orthorhombic PtPdSi2 (space group Pmn2_1), +1.6% biaxial strain in the (001) plane, indexed on the ordered cell
functional: LDA
a: 3.584 Å
b-axis lattice constant: 5.630 Å
c-axis lattice parameter: 5.863 Å

rhombohedral Sb2S3 (diantimony trisulfide) (space group R-3m), -0.5% biaxial strain in the (0001) plane
functional: PBE+D3(BJ)
a: 3.863 Å
c-axis lattice parameter: 27.33 Å

TaMoSe2Te2 (space group P3m1), Bi substituting for Te (next to 3 Mo), under +1.2% of biaxial strain in the (0001) plane, 12.5% Bi
functional: rev-vdW-DF2
a: 3.531 Å
c-axis lattice parameter: 13.31 Å
mean distance between the dopant and its 3 nearest neighbours: 2.892 Å
volume change per atom: -0.982 %

ilmenite-type magnesium metasilicate
functional: LDA
a: 4.701 Å
c-axis lattice parameter: 13.42 Å
experiment: a = 4.735, c = 13.576 Å (akimotoite (ilmenite type), 298 K, after decompression from high-pressure run)